At the DFT-r2SCAN level, RuIrSn6 in C2221 shows a ρ of 9.52 g cm⁻³, an energy relative to competing phases of 71 meV atom⁻¹, a cohesive energy (E$_{coh}$) of 4.24 eV atom⁻¹ and a DOS(E$_{F}$) of 0.43 per eV per atom.

At the r2SCAN+rVV10 level, CmPS$_{3}$ in Pna2$_{1}$ shows a ρ of 5.82 g cm⁻³, an energy relative to competing phases of 112 meV atom⁻¹ and a cohesive energy (E$_{coh}$) of 4.59 eV atom⁻¹.

According to r2SCAN+rVV10, LiAuTe in F-43m has a ρ of 8.36 g cm⁻³, an energy relative to competing phases of 35 meV atom⁻¹, a cohesive energy (E$_{coh}$) of 3.23 eV atom⁻¹ and a DOS(E$_{F}$) of 0.01 per eV per atom.

At the DFT-r2SCAN level, CaSiO3 in C2/c shows a ρ of 3.09 g cm⁻³, an energy relative to competing phases of 41 meV atom⁻¹ and a cohesive energy (E$_{coh}$) of 6.29 eV atom⁻¹. In experiments on CaSiO3 (wollastonite 1A, P-1), the density is 2.9 g/cm³ (X-ray density).

According to DFT-r2SCAN, BaSrRuNbO6 in F-43m has a ρ of 6.60 g cm⁻³, an energy relative to competing phases of 20 meV atom⁻¹, a cohesive energy (E$_{coh}$) of 6.04 eV atom⁻¹ and a DOS(E$_{F}$) of 0.33 per eV per atom.

According to DFT-r2SCAN, VWCu$_{2}$ in P2$_{1}$/m has a ρ of 11.45 g cm⁻³, an energy relative to competing phases of 28 meV atom⁻¹ and a DOS(E$_{F}$) of 0.51 per eV per atom.

At the r2SCAN+rVV10 level, rhombohedral Sb$_{2}$Se$_{3}$ shows a ρ of 5.87 g cm⁻³, an energy relative to competing phases of 17 meV atom⁻¹ and a cohesive energy (E$_{coh}$) of 3.01 eV atom⁻¹. In the lab, Sb2Se3 (Pnma) shows a density of 5.81 g/cm³ (300 K) and a cohesive energy of 2.82 eV per atom (heats of formation).

At the r2SCAN+rVV10 level, ErH2(BH4) in Pban shows a ρ of 4.57 g cm⁻³ and an energy relative to competing phases of 38 meV atom⁻¹.

According to r2SCAN+rVV10, Y$_{2}$SbO$_{5}$ in P-1 has a ρ of 5.77 g cm⁻³, an energy relative to competing phases of 73 meV atom⁻¹ and a cohesive energy (E$_{coh}$) of 6.29 eV atom⁻¹.

According to r2SCAN+U, Ni$_{2}$ScNbO$_{6}$ in P-1 has a ρ of 5.41 g cm⁻³ and an energy relative to competing phases of 28 meV atom⁻¹.

According to r2SCAN+rVV10, FrNdCdPo$_{2}$Te in Cmcm has a ρ of 7.08 g cm⁻³ and an energy relative to competing phases of -5 meV atom⁻¹.

According to r2SCAN+rVV10, Y$_{2}$RuO$_{7}$ in P-1 has a ρ of 4.74 g cm⁻³, an energy relative to competing phases of 62 meV atom⁻¹ and a cohesive energy (E$_{coh}$) of 5.89 eV atom⁻¹.

According to DFT-r2SCAN, ScB in I4$_{1}$/amd has a ρ of 3.15 g cm⁻³, an energy relative to competing phases of 163 meV atom⁻¹, a cohesive energy (E$_{coh}$) of 5.62 eV atom⁻¹ and a DOS(E$_{F}$) of 0.47 per eV per atom.

At the DFT-r2SCAN level, V$_{3}$Rh$_{5}$ in Pbam shows a ρ of 10.24 g cm⁻³, a cohesive energy (E$_{coh}$) of 5.56 eV atom⁻¹ and a DOS(E$_{F}$) of 0.716 per eV per atom.

According to DFT-r2SCAN, Fe$_{2}$Co$_{4}$NiBe in P4/mmm has a ρ of 8.12 g cm⁻³, an energy relative to competing phases of 133 meV atom⁻¹, a cohesive energy (E$_{coh}$) of 4.68 eV atom⁻¹ and a DOS(E$_{F}$) of 0.58 per eV per atom.

At the DFT-r2SCAN level, Hf$_{3}$O$_{4}$H$_{4}$ in P2$_{1}$/m shows a ρ of 10.28 g cm⁻³, an energy relative to competing phases of -3 meV atom⁻¹, a cohesive energy (E$_{coh}$) of 5.84 eV atom⁻¹ and a DOS(E$_{F}$) of 0.01 per eV per atom.

At the DFT-r2SCAN level, ZrMoGa3 in P-1 shows a ρ of 7.81 g cm⁻³, an energy relative to competing phases of 87 meV atom⁻¹, a cohesive energy (E$_{coh}$) of 4.34 eV atom⁻¹ and a DOS(E$_{F}$) of 0.34 per eV per atom.

According to DFT-r2SCAN, CaMnO(AsO$_{4}$) in C2/c has a ρ of 4.34 g cm⁻³, an energy relative to competing phases of -10 meV atom⁻¹ and a cohesive energy (E$_{coh}$) of 5.02 eV atom⁻¹.

According to DFT-r2SCAN, SrVN2 in P4/nmm has a ρ of 4.99 g cm⁻³, an energy relative to competing phases of 97 meV atom⁻¹ and a cohesive energy (E$_{coh}$) of 5.27 eV atom⁻¹.

According to optB86b-vdW, Ba$_{5}$Sb$_{2}$Te$_{4}$ in R-3m has a ρ of 5.31 g cm⁻³, an energy relative to competing phases of 30 meV atom⁻¹ and a DOS(E$_{F}$) of 0.08 per eV per atom.

According to r2SCAN+U, FeRu(BO$_{3}$)$_{2}$ in R-3 has a ρ of 4.99 g cm⁻³.

According to r2SCAN+rVV10, Au$_{2}$Se in Pn-3m has a ρ of 9.40 g cm⁻³ and a cohesive energy (E$_{coh}$) of 3.30 eV atom⁻¹.

At the r2SCAN+rVV10 level, AgSbSe in P2$_{1}$/c shows a ρ of 6.88 g cm⁻³, an energy relative to competing phases of 72 meV atom⁻¹, a cohesive energy (E$_{coh}$) of 2.98 eV atom⁻¹ and a DOS(E$_{F}$) of 0.03 per eV per atom.

According to DFT-r2SCAN, TiB$_{4}$ in Immm has a ρ of 3.53 g cm⁻³, an energy relative to competing phases of 408 meV atom⁻¹, a cohesive energy (E$_{coh}$) of 6.15 eV atom⁻¹ and a DOS(E$_{F}$) of 0.20 per eV per atom.